DFT results

Task: estimate the GAM result for PuRh2Si2 [I4/mmm] (remark: not the ground state).
Answer: electronic DOS in a window of about ±0.4 eV centered on the Fermi energy 1.455 states/eV per atom, spin polarization around the Fermi energy 70.24 % and highest spin moment of any atom 5.296 Bohr magnetons

Q: What does HSE06 give for a neutral indium-on-copper antisite (site 4 of 4) in Ag1 Cu3 In1 [P-1] (30-atom cell)?
A: The electronic DOS in a window of about ±0.4 eV centered on the Fermi energy is 0.242 states/eV per atom.

Task: estimate the HSE06 result for Pd2 Pt5 Sc1 [C2/m].
Answer: electronic DOS in a window of about ±0.4 eV centered on the Fermi energy 0.657 states/eV per atom

Task: estimate the r2SCAN result for the neutral helium interstitial in Al5 Ti4 [I4/mmm] (27-atom cell).
Answer: electronic DOS in a window of about ±0.4 eV centered on the Fermi energy 0.640 states/eV per atom

Task: estimate the HSE06 result for arsenic at the silicon position in Hf3 Si2 [P4/mbm] (1 in 12).
Answer: electronic DOS in a window of about ±0.4 eV centered on the Fermi energy 0.486 states/eV per atom

Q: What does r2SCAN give for WP2 (tungsten diphosphide) [C2/m]?
A: The electronic DOS in a window of about ±0.4 eV centered on the Fermi energy is 0.295 states/eV per atom.

Q: What does r2SCAN+D3(BJ) give for a neutral Al-on-Mo antisite (site 3 of 3) in Mo3Cu4Al4 [Cm] (33-atom cell)?
A: The electronic DOS in a window of about ±0.4 eV centered on the Fermi energy is 0.519 states/eV per atom.

Task: estimate the PBEsol result for oxygen at the boron position (6-fold site) in B4 Ir3 Zr1 [P63/m] (1 in 16).
Answer: electronic DOS in a window of about ±0.4 eV centered on the Fermi energy 0.239 states/eV per atom

Task: estimate the LDA result for a neutral Ni vacancy (site 2 of 2) in MgNi2AsO6 [R3] (40-atom cell).
Answer: electronic DOS in a window of about ±0.4 eV centered on the Fermi energy 0.321 states/eV per atom, spin polarization around the Fermi energy 2.94 %, total spin moment per cell 6.647 Bohr magnetons and highest spin moment of any atom 1.267 Bohr magnetons

Task: estimate the BEEF-vdW result for Fe1 Nb2 Ta1 Zr2 [C2/m].
Answer: electronic DOS in a window of about ±0.4 eV centered on the Fermi energy 0.953 states/eV per atom and excess enthalpy over a mechanical mixture of R-3m Zr2Nb3Fe and R-3m Zr2Ta3Fe 0.491 meV/atom

Q: What does r2SCAN give for cadmium at the magnesium position in Ag5 Ca4 Mg1 [P4/mmm] (1 in 4)?
A: The electronic DOS in a window of about ±0.4 eV centered on the Fermi energy is 0.530 states/eV per atom.

Q: What does PBEsol give for gallium at the aluminum position (6-fold site) in Ag2 Al7 Y3 [C2/m] (1 in 21)?
A: The electronic DOS in a window of about ±0.4 eV centered on the Fermi energy is 0.370 states/eV per atom.

Q: What does v2-sregTM give for Mo1 Ti1 [Pmmn]?
A: The electronic DOS in a window of about ±0.4 eV centered on the Fermi energy is 1.167 states/eV per atom.

Q: What does r2SCAN give for chromium at the aluminum position in Cr3Si-type Mo3Al (1 in 8)?
A: The electronic DOS in a window of about ±0.4 eV centered on the Fermi energy is 0.509 states/eV per atom, the spin polarization around the Fermi energy is 14.35 %, the total spin moment per cell is 2.474 Bohr magnetons and the highest spin moment of any atom is 2.485 Bohr magnetons.

Q: What does PBEsol give for Pd3AgZn [C2/m]?
A: The electronic DOS in a window of about ±0.4 eV centered on the Fermi energy is 0.490 states/eV per atom.

Q: What does HISS give for Mo substituting for Pt in PtCu3 [Pm-3m] (1 in 8)?
A: The electronic DOS in a window of about ±0.4 eV centered on the Fermi energy is 0.315 states/eV per atom.

Task: estimate the LDA result for lead at the silver position in Ag1 Pd5 Si1 [P4/mmm] (1 in 4).
Answer: electronic DOS in a window of about ±0.4 eV centered on the Fermi energy 0.516 states/eV per atom

Task: estimate the PBEsol result for a neutral zirconium vacancy (8-fold site) in N1 Sn3 Zr5 [P63/mcm] (36-atom cell).
Answer: electronic DOS in a window of about ±0.4 eV centered on the Fermi energy 0.583 states/eV per atom

Task: estimate the PBEsol result for a neutral oxygen vacancy in O2 Pd1 Rh1 [R-3m] (28-atom cell).
Answer: electronic DOS in a window of about ±0.4 eV centered on the Fermi energy 0.354 states/eV per atom

Q: What does r2SCAN+rVV10 give for iron at the platinum position in Ag3 Pt1 [Pm-3m] (1 in 8) (remark: doubtful: the run may have ended in a false, metastable or unconverged electronic or spin state)?
A: The electronic DOS in a window of about ±0.4 eV centered on the Fermi energy is 0.303 states/eV per atom and the spin polarization around the Fermi energy is -17.81 %.

Task: estimate the PBEsol result for Cu2 Sr2 Zn1 [C2/m].
Answer: electronic DOS in a window of about ±0.4 eV centered on the Fermi energy 0.546 states/eV per atom

Task: estimate the PBEsol result for Ge2 Mn2 Yb1 [I4/mmm] (remark: doubtful: the average over energy may be far from the value at the Fermi level itself, and can even change the other way).
Answer: electronic DOS in a window of about ±0.4 eV centered on the Fermi energy 2.507 states/eV per atom and spin polarization around the Fermi energy -8.80 %

Task: estimate the r2SCAN-L result for a neutral aluminum vacancy (site 1 of 5) in Al5 In1 P4 Sb2 [P3m1] (48-atom cell).
Answer: electronic DOS in a window of about ±0.4 eV centered on the Fermi energy 0.187 states/eV per atom

Q: What does HSE06 give for the neutral oxygen interstitial in Al1 As3 In4 N2 [P1] (30-atom cell)?
A: The electronic DOS in a window of about ±0.4 eV centered on the Fermi energy is 0.055 states/eV per atom.